DFT results

Task: estimate the TM result for Ca2 Ir2 Si1 Zn1 [No. 99] (remark: doubtful: it includes the strain energy of another functional's geometry).
Answer: formation energy from the elements -0.54 eV/atom